DFT results

At the hybrid DFT (HSE06) level, the (110) surface of YSc2In2N5 (space group I4/mmm) (7.0 Å film) shows a theoretical smallest direct gap of 1.278 eV. At the DFT (r2SCAN) level, ordered MgNi₅As₁.₅P₀.₅ (space group #5) shows a volume of 13 Å³ per atom. According to DFT (LDA), a (110)-oriented Tl₄ZrTe₄ surface (space group #12) (slab thickness = 8.1 Å) has an electron affinity of 3.8 eV. At the hybrid DFT (HSE06) level, a (001)-oriented Pd₂B surface (space group #58) (slab thickness = 4.7 Å) shows a work function of 4.7 eV. At the DFT (r2SCAN) level, the (001) surface of Zr3NbN3 (space group Cmcm) (4.6 Å film) shows a work function of 3.0 eV. According to PET-OMat-S (machine-learned potential), substitutional Al on the Cu site (Al_Cu) in CuPbF₆ (space group #2) (site fraction 1/4) has a substitution energy of -8.1 eV. At the r2SCAN+rVV10 level, a (001)-oriented SrOsO₃ surface (space group #12) (slab thickness = 12.3 Å) shows an electron affinity of 4.1 eV. At the rVV10 level, a neutral O interstitial (Oᵢ) in Zr₃SSe₅ (space group #156) (36-atom host supercell) shows a theoretical gap between filled and empty levels of 0.000 eV. At the hybrid DFT (HSE06) level, a (110)-oriented Pd₈Zn₂Sb surface (space group #12) (slab thickness = 7.7 Å) shows a theoretical band gap of 0.0 eV. At the DFT (r2SCAN) level, substitutional Pb on the Ag site (Pb_Ag) in LiAgGa₂S₄ (space group #82) (site fraction 1/4) shows a substitution energy of 2.1 eV. At the DFT (PBEsol) level, a (100)-oriented Ni₃B surface (space group #63) (slab thickness = 5.4 Å) shows a surface energy of 2.9 J/m². According to DFT (r2SCAN), ordered Sn₀.₂₅Ge₀.₇₅ (space group #5) has a lattice constant a of 13.17 Å, a lattice constant b of 5.898 Å and a lattice constant c of 8.363 Å. At the hybrid DFT (HSE06) level, the (110) surface of Zr3Ti2Zn (space group P4/mmm) (6.4 Å film) shows a theoretical band gap of 0.0 eV. At the DFT (r2SCAN) level, a neutral Zn monovacancy (V_Zn) (8-fold site) in Mg₅PtZn₄ (space group #123) (40-atom host supercell) shows a density of states within about 0.4 eV of the Fermi level of 0.291 states/eV per atom. At the PET-OMat-S+D3(BJ) (machine-learned potential) level, a (112̄0)-oriented Bi₂Sb₂Te₃ surface (space group #166) (slab thickness = 6.6 Å) shows a surface energy of 0.6 J/m². According to hybrid DFT (HSE06), Zn substituting for Cu in CuPSe (space group Pnma) (1 in 8) has a substitution energy of -0.3 eV.